We ran PBEsol on r2SCAN geometries on one impact of a neutral 6.8 eV Xe atom on clean (111)-oriented platinum surface (incident axis tilted 45° from the surface normal, two top-layer Pt atoms 1.72 and 1.99 Å off axis, slab T = 0 K, at the time step of largest force on the projectile) (remark: not checked against measurements; one trajectory, not a mean) and found that its potential energy change ΔE_pot from the resting slab and far-off projectile is 1.66 eV. We ran PBEsol on r2SCAN geometries on one impact of a neutral 25 eV He atom on Si(100)-(2×1) with H-saturated dimers (1 H on each dimer Si) (incident along the normal, on a line that passes 1.92 Å from Si 1.2 Å below the top and 0.14 Å from Si 2.5 Å below the top, slab at 0 K, at the moment of the greatest force on the projectile) (remark: not checked against measurements; the pseudopotentials make the closest collision's repulsion too low; one trajectory, not a mean) and found that its potential energy change ΔE_pot from the resting slab and far-off projectile is 21.76 eV.